First-principles data

formula	space group	case	method	remark	result
orthorhombic IrBiS (iridium bismuth sulfide)	Pca2$_1$	-	r2SCAN	-	electron band mass 0.94 m₀
trigonal Nb$_5$WC$_3$N$_3$	P3m1	neutral vacancy on the C sublattice (site 1 of 3), 48-atom cell	r2SCAN+SOC	-	electronic DOS in a window of about ±0.4 eV centered on the Fermi energy 0.327 states/eV per atom
Sr3Sc2O5Te	P4/mmm	-	rSCAN	-	ΔE$_f$ -3.2 eV atom⁻¹
orthorhombic YAu$_3$ intermetallic	Pmmn	substitutional Zn on the Au site (site 1 of 2), 1 in 24	HISS	-	electronic DOS in a window of about ±0.4 eV centered on the Fermi energy 0.297 states/eV per atom
rhombohedral InAlSb$_2$ (indium aluminum antimonide)	R3m	substitutional Pb on the Al site, 1 in 7	LDA	doubtful: it includes the strain energy of another functional's geometry	substitution energy 1.1 eV
hexagonal Ir$_3$Ni intermetallic	P$\bar{6}$m2	(11$\bar{2}$0) surface, 5.4 Å film	BLYP	-	electronic DOS in a window of about ±0.2 eV centered on the Fermi energy 1.677 states/eV per atom; near-E$_F$ spin polarization -13.87 %; maximum site-projected spin moment 0.410 Bohr magnetons
tetragonal Co$_3$Ga$_2$ intermetallic	P4/mmm	(110) surface, 4.0 Å film	HSE06	doubtful: the cells may be in different spin or electronic states, so their differences needn't come from the stated change	workfunction 4.3 eV
cubic NaPbIrH$_6$ (sodium lead iridium hydride)	F$\bar{4}$3m	-	MACE-MPA-0 (machine-learned potential)	-	arithmetic mean of the Voigt and Reuss shear moduli 13.65 GPa; Young's modulus E in the Hill approximation 37.58 GPa; C11 76.62 GPa; C12 37.59 GPa; C44 10.71 GPa; isotropic Poisson ratio (VRH) 0.376
SnPo	F-43m	(110) surface, 5.1 Å film	mTASK	-	CBM depth below vacuum 3.3 eV
trigonal In$_2$Au$_2$Sn intermetallic	P$\bar{3}$m1	(10$\bar{1}$0) surface, 11.9 Å film	PBEsol	-	electronic DOS in a window of about ±0.2 eV centered on the Fermi energy 0.456 states/eV per atom
monoclinic Al$_6$NP$_4$As	Pm	neutral vacancy on the P sublattice (site 1 of 4), 24-atom cell, from the pure elements	r2SCAN	-	E$_{form}$ 3.6 eV
monoclinic Ga$_3$Al$_2$P$_2$Sb$_3$	Cm	-	PBEsol	-	softest optical mode frequency at q = 0 (negative if unstable) 48.65 cm-1
Ga2Al4AsSb5	Pmm2	Ge substituting for Ga, 1 in 8	LAK	doubtful	total spin moment m$_s$ of the cell 0.257 Bohr magnetons; maximum site-projected spin moment 0.045 Bohr magnetons
orthorhombic HfNbTi$_2$O$_8$ (hafnium niobium titanium oxide)	Cmmm	(010) surface, 10.0 Å film	PBEsol	-	net spin moment 0.1 μB per atom
monoclinic ScBi$_2$SbSe$_6$	Cm	sheet, 1 layer	rVV10	doubtful	valence band maximum below the vacuum level 5.9 eV
triclinic Hg$_5$Zn$_3$Te$_8$ (mercury zinc telluride)	P1	neutral vacancy on the Te sublattice (site 4 of 8), 32-atom cell	r2SCAN	-	mean outward relaxation of the nearest neighbours around the defect -0.295 angstrom; largest displacement of a host atom 2.463 angstrom
Bi3SbS3Te3	Cm	P substituting for S (next to 3 Bi), 1 in 9	r2SCAN+D3(BJ)	doubtful: the moment doesn't fit the electron count, so bands are partly filled on this k-mesh	total spin moment m$_s$ of the cell 0.555 Bohr magnetons; maximum site-projected spin moment 0.074 Bohr magnetons
ScAl2In3N6	P31m	-	r2SCANh	doubtful: it includes the strain energy of another functional's geometry	formation energy referenced to the P3m1 phases of AlInN$_2$ and ScInN$_2$ -13.52 meV per atom
monoclinic RbTlO (rubidium thallium oxide)	C2/m	-	SevenNet-l3i5 (machine-learned potential)	-	ΔE$_f$ -1.0 eV atom⁻¹
orthorhombic Ca$_2$Rh$_4$NiB$_4$ (calcium rhodium nickel boride)	Fmmm	substitutional Cu on the Rh site (site 1 of 2), 1 in 12	HSE06	-	electronic DOS in a window of about ±0.4 eV centered on the Fermi energy 0.141 states/eV per atom
tetragonal HfTa$_4$Nb$_5$ intermetallic	P4/mmm	(101) surface, 12.9 Å film	r2SCAN+SOC	-	electronic DOS in a window of about ±0.2 eV centered on the Fermi energy 1.184 states/eV per atom
tetragonal Ta$_3$WMo$_2$ intermetallic	P4/mmm	(110) surface, 9.0 Å film	SevenNet-0 (machine-learned potential)	-	surface energy per unit area 2.7 J/m2
monoclinic In$_5$GaP$_4$Sb$_2$	Cm	neutral interstitial Sb, 36-atom cell	GAM	-	theoretical energy separation between the highest filled and lowest empty states 0.000 eV
tetragonal La$_2$Ni$_3$MnGe$_4$ (lanthanum nickel manganese germanide)	P$\bar{4}$m2	substitutional Al on the Ge site (site 1 of 3), 1 in 16	r2SCAN+rVV10	-	substitution energy 0.1 eV